Calculated properties

| crystal | symmetry | theory | remark | result |
|---|---|---|---|---|
| monoclinic N5 Nb1 Ni1 Ti2 | Cm | hybrid DFT (HSE06) | - | calculated E$_g$ 1.71 eV |
| tetragonal Cs2 F1 I1(115) surface | P4/nmm | DFT (r2SCAN) | perhaps lowered by a distortion | surface energy per unit area 0.13 J m⁻² |
| trigonal Be4 Ca1 Mg1 P4 | P$\bar{3}$m1 | hybrid DFT (HSE06) | - | calculated E$_g$ 1.29 eV |
| triclinic Au1 O1 Sc1 | P$\bar{1}$ | DFT (r2SCAN) | - | enthalpy of formation -2.35 eV per atom |